When Cd4S3Te (space group Cm) (ε_[100] = -1.5%, uniaxial) is calculated with HSE, the a is 15.57 Å, the lattice parameter b is 4.309 Å, the c-axis lattice parameter is 7.396 Å, the theoretical density is 5.061 g cm⁻³, the average distance from each atom to its closest neighbor is 2.584 Å and the d_min(S–first shell) is 2.535 Å.

When CsRbCu2BrCl3 (space group Cm) is calculated with M11, the computed smallest direct gap is 8.599 eV.